Simulation summary

* Cu7Al6 intermetallic (space group R-3m), (10-11) face, d_slab = 4.1 Å: SOGGA (remark: doubtful: it includes the strain energy of another functional's geometry) surface energy 1.6 J/m²
* Zr3GeN2 (space group P63/mmc), neutral Ge monovacancy, supercell size: 36 atoms, reference: pure elements: PBEsol (remark: doubtful) E_form 2.6 eV
* gallium aluminum arsenide GaAl2As3 (space group P3m1), Si dopant on an As site (next to 1 Al and 3 Ga), substituted fraction x = 1/12: PBEsol (remark: doubtful) net spin magnetic moment per cell 0.188 Bohr magnetons, maximum atom-resolved spin moment 0.020 Bohr magnetons
* MnFeAl2 intermetallic, thin film exposing the (110) face, ≈8-Å-thick layer: PBEsol density of states within about 0.2 eV of the Fermi energy 0.730 states/eV per atom, spin polarisation in the vicinity of the Fermi level -40.25 %, maximum atom-resolved spin moment 2.835 Bohr magnetons
* Ca2InBi5 intermetallic (space group I4/mmm): GAM density of states within about 0.4 eV of the Fermi energy 0.510 states/eV per atom
* Sn3Si3CGe5 (space group Cm): LDA density of states within about 0.4 eV of the Fermi energy 0.058 states/eV per atom
* chalcopyrite AgAlS2 (space group I-42d), Ta substituting for Ag, 1 in 10: PBEsol substitution energy E_sub 3.4 eV
* BaPdSn3 intermetallic (space group I4mm), neutral Pd self-interstitial, 25-atom supercell: PBEsol density of states within about 0.4 eV of the Fermi energy 0.327 states/eV per atom
* YBaNO (space group Pca21), (100) face, d_slab = 10.7 Å: SevenNet-0 (machine-learned potential) surface energy 0.7 J/m²
* strontium copper titanium hydride SrCuTiH6 (space group F-43m), neutral Ti-on-Sr antisite, supercell size: 36 atoms, reference: pure elements: PBEsol E_form 1.3 eV
* Ba5In2Sn intermetallic (space group Fmmm): r2SCAN density of states within about 0.4 eV of the Fermi energy 0.953 states/eV per atom
* Ta2Se, neutral Ta vacancy (14-fold site) in a sheet, 54-atom cell, Se-rich: optB88-vdW (remark: doubtful: it includes the strain energy of another functional's geometry) E_form 2.4 eV